{"compound": "ordered Sc0.375In0.375Ga0.25N", "space_group": "C2/m", "system": "neutral indium vacancy (V_In) (site 2 of 2), periodic cell with 48 atoms", "method": "OFR2", "remark": "doubtful: the moment doesn't fit the electron count, so bands are partly filled on this k-mesh", "net spin moment of the cell [μB]": 2.548, "largest spin moment on one atom [μB]": 0.288}
{"compound": "NbW3Mo2", "space_group": "Imma", "system": "(110) surface, 4.0 Å film", "method": "r2SCAN meta-GGA", "density of states within about 0.2 eV of the Fermi level [states/eV per atom]": 0.909}
{"compound": "Hg5O4Cl2", "space_group": "Ibam", "method": "DFT (PBEsol)", "calculated widest gap near the Fermi level [eV]": 0.237, "calculated gap between filled and empty levels [eV]": 0.237}
{"compound": "ordered In0.375Ga0.125Al0.5P", "space_group": "P3m1", "system": "germanium substitutional on aluminum (Ge_Al) (site 2 of 4), 1 out of 12", "method": "DFT (PBEsol)", "remark": "doubtful", "net spin moment of the cell [μB]": 0.250, "largest spin moment on one atom [μB]": 0.036}
{"compound": "ordered Mg0.8Hg0.2Se0.2Te0.8", "space_group": "Imm2", "method": "HSE06 hybrid DFT", "volume [Å³/atom]": 32.6}
{"compound": "rubidium molybdenum arsenide (Rb2Mo3As3)", "space_group": "P-6m2", "system": "neutral molybdenum vacancy (V_Mo) (site 2 of 2), periodic cell with 32 atoms", "method": "N12", "density of states within about 0.4 eV of the Fermi level [states/eV per atom]": 0.468}
{"compound": "Sc-Ir-Co compound Sc6IrCo5", "space_group": "Cmmm", "system": "(010) facet, t_film = 6.6 Å", "method": "BEEF-vdW", "remark": "doubtful", "work function [eV]": 4.16}
{"compound": "tin monosulfide (110)", "space_group": "I4/m", "system": "t_film = 11.8 Å", "method": "HISS", "ionization energy [eV]": 5.92, "experimental value": "SnS (Pnma): ionisation energy 4.71 eV (single crystal, 300 K, XPS)"}
{"compound": "CuBaPS4", "space_group": "I-4", "system": "neutral copper vacancy (V_Cu), periodic cell with 28 atoms", "method": "r2SCAN meta-GGA", "mean outward shift of the defect site's first shell of neighbours [Å]": -0.046, "largest shift of a host atom [Å]": 1.227}
{"compound": "Ga2PBi", "space_group": "I-42d", "system": "neutral phosphorus-on-bismuth antisite defect (P_Bi), 32 atoms per supercell, pure elements as reference", "method": "PET-MAD-S 1.6+D3(BJ) (machine-learned potential)", "formation energy [eV]": -0.61}
{"compound": "calcium zinc platinum germanide (CaZnPtGe2)", "space_group": "I-4m2", "system": "titanium substitutional on calcium (Ti_Ca), 1 out of 5", "method": "HSE06 hybrid DFT", "density of states within about 0.4 eV of the Fermi level [states/eV per atom]": 0.230}
{"compound": "tantalum indium selenide (Ta3In2Se6)", "space_group": "R32", "method": "DFT (PBEsol)", "formation energy [eV/atom]": -0.73}
{"compound": "Ta-Mo compound Ta6Mo", "space_group": "R-3m", "method": "r2SCAN+SOC", "density of states within about 0.4 eV of the Fermi level [states/eV per atom]": 1.133}
{"compound": "Mg3Y3Ir2Zn", "space_group": "P31m", "system": "Zr substituting for Y, 1 in 9", "method": "vdW-DF-cx", "remark": "doubtful: it includes the strain energy of another functional's geometry", "substitution energy [eV]": 0.45}
{"compound": "Hf-Rh-Sn compound HfRhSn", "space_group": "P-62c", "system": "neutral rhodium vacancy (V_Rh) (10-fold site), 36 atoms per supercell, pure elements as reference", "method": "AM05", "remark": "doubtful: it includes the strain energy of another functional's geometry", "formation energy [eV]": 2.88}
{"compound": "Pd-Ag-Sn compound Pd9AgSn2", "space_group": "P4/mmm", "method": "optPBE-vdW", "density of states within about 0.4 eV of the Fermi level [states/eV per atom]": 0.777}
{"compound": "Pb7Se3Te4", "space_group": "P1", "system": "neutral Te vacancy (site 3 of 4), 42-atom cell, from the pure elements", "method": "r2SCAN+SOC", "remark": "doubtful: it includes the strain energy of another functional's geometry", "formation energy [eV]": 1.98}
{"compound": "dehydroxylated pyrophyllite (Al2Si4O11)", "space_group": "P-1", "method": "rev-vdW-DF2", "calculated band gap [eV]": 4.06}
{"compound": "ordered Ba0.5Sr0.25Ca0.25O", "space_group": "P2/m", "method": "r2SCAN meta-GGA", "lattice constant a [Å]": 6.422, "lattice constant b [Å]": 3.712, "lattice constant c [Å]": 6.491}
{"compound": "LiNbO3-type zinc metagermanate", "system": "copper substitutional on zinc (Cu_Zn), 1 out of 8", "method": "MACE-MPA-0 (machine-learned potential)", "substitution energy [eV]": 2.18}
{"compound": "Ti-Co-Ni compound Ti3Co2Ni", "space_group": "C2/c", "method": "r2SCAN meta-GGA", "formation energy [eV/atom]": -0.33}
{"compound": "La-Pt-Au compound La4Pt3Au", "space_group": "Pmm2", "system": "neutral gold self-interstitial (Au_i), 32 atoms per supercell, pure elements as reference", "method": "WC", "remark": "doubtful: it includes the strain energy of another functional's geometry", "formation energy [eV]": 0.75}
{"compound": "Y-Sc-Al compound Y5ScAl4", "space_group": "P4/mmm", "system": "(110) facet, t_film = 5.0 Å", "method": "WC", "remark": "doubtful", "density of states within about 0.2 eV of the Fermi level [states/eV per atom]": 1.070}
{"compound": "BeCuGaSe3", "space_group": "Cm", "method": "HSE06 hybrid DFT", "shortest distance between two atoms [Å]": 2.193}
{"compound": "NbTi3O8", "space_group": "C2/m", "system": "In substituting for Ti (site 1 of 2), 1 in 12", "method": "DFT (PBEsol)", "density of states within about 0.4 eV of the Fermi level [states/eV per atom]": 0.427}
{"compound": "Pd2TlSe3", "space_group": "P-3m1", "system": "Co substituting for Pd (6-fold site), 1 in 12", "method": "vdW-DF-C09", "remark": "doubtful", "calculated gap between filled and empty levels [eV]": 0.000}
{"compound": "Ta-Pd compound TaPd", "space_group": "P4/mmm", "system": "neutral palladium vacancy (V_Pd), tantalum-rich, 32 atoms/cell", "method": "HSE06 hybrid DFT", "remark": "doubtful: it includes the strain energy of another functional's geometry", "formation energy [eV]": 2.73}
{"compound": "Y2AgSe", "space_group": "Cmcm", "system": "(110) surface, 11.7 Å film", "method": "HSE06 hybrid DFT", "density of states within about 0.2 eV of the Fermi level [states/eV per atom]": 0.541}
{"compound": "In3N2P", "space_group": "P1", "system": "neutral N interstitial, 24-atom cell, from the pure elements", "method": "DFT (PBEsol)", "remark": "doubtful: it includes the strain energy of another functional's geometry", "formation energy [eV]": 1.99}
{"compound": "LaIrIn4", "space_group": "Pmma", "system": "(001) surface, 7.4 Å film", "method": "SOGGA", "work function [eV]": 3.43}
{"compound": "MgPbSnSe3", "space_group": "P3m1", "system": "neutral Se vacancy (next to 3 Pb and 3 Sn), 54-atom cell", "method": "DD-RSH-CAM", "calculated widest gap near the Fermi level [eV]": 0.857, "calculated gap between filled and empty levels [eV]": 0.857}
{"compound": "Ti3NbN", "space_group": "Pm-3m", "method": "r2SCAN+D3(BJ)+SOC", "density of states within about 0.4 eV of the Fermi level [states/eV per atom]": 0.604}